Calculated properties

Formula, Space group, Theory, Remark, vt (polycrystal) [km/s], Debye temperature from elastic constants [K]
SrPbCdO2Br2, Cm, HSEsol, -, 1.734, 204.7
Fe1 Ge4 Pd2 Ru1 Sr2, C222, SevenNet-l3i5 (machine-learned potential), -, 2.043, 252.7
Ge1 Mn1 Sn1 Te4, Cm, MACE-MPA-0 (machine-learned potential), -, 1.273, 138.4
GaAl4P5, I-4m2, r2SCAN, -, 4.437, 536.6
Ag1 Na1 Rb2 Se4 Ti1, C222, BEEF-vdW, -, 1.470, 152.1
ordered Sn0.25Si0.75O2, Pmmm, LDA, -, 5.557, 891.0
Li2 O3 Ti1, Imm2, PBEsol, -, 4.929, 792.0
Al1 Be1 In1 S3 Se1, P1, PBEsol, -, 2.754, 329.2
Ba2 La2 O2 S2 Se1, C2/m, SevenNet-0 (machine-learned potential), -, 1.963, 215.4
BaSrCdB2O6, Cm, PBEsol, -, 2.650, 377.6
Al4 Ru2 Sc3 Ti3, I4/mmm, SevenNet-0 (machine-learned potential), -, 2.222, 290.5
Li4 N4 Sn1 Ti1, C2/m, PBEsol+U, -, 4.826, 749.6
Hf1 Pt6 Sr3 Ti2, Cmmm, PET-OMat-S (machine-learned potential), -, 1.693, 205.8
Ca2WO5, C2/c, HSE06, -, 3.402, 475.0
Ca4 S1 Se7 Sn2, Pm, PBEsol, -, 2.350, 266.4
ordered BeS0.2Te0.8, Imm2, PBEsol, -, 3.032, 366.4
Ge1 O9 Si3 Sn1, C2, PBEsol, -, 3.720, 544.1
Hf6Mn3Ni2Ir, Immm, MACE-MPA-0 (machine-learned potential), -, 2.157, 284.3
As1 P1 Rb2 S4, P1, PBEsol, -, 1.413, 150.3
Sc2 Se2 Te1, Immm, PBEsol, -, 2.492, 278.0
InAl2, C2/m, PBEsol, -, 1.541, 193.5
C1 Si6 Sn3, Imm2, r2SCAN, -, 3.417, 404.7
La2TaNbO8, Cm, PBEsol, -, 2.959, 413.5
Au1 Ge1 Li1 S2 Se2 Sr1, P1, PBEsol, -, 1.664, 195.1
Ag1 Au1 Ir2 Sn8, I4/mmm, PET-OMat-S (machine-learned potential), -, 1.244, 145.5
Al1 As3 Ga4 P2, R3m, PBEsol, -, 3.172, 376.1
Cd6 Se5 Te1, Cm, bond-order (force field), -, 1.822, 199.0
Ca3SSe2, Immm, PBEsol, -, 3.232, 367.5
Co4 Ir1 Rh5, Cmmm, PET-OMat-S (machine-learned potential), not the ground state, 3.178, 445.0
Y4As3S, Cmmm, PBEsol, -, 3.242, 376.1
MgCd2BeSe4, Pm, PBEsol, -, 1.964, 226.1
Ag2 Ta1, Cmcm, HSE06, -, 1.855, 240.1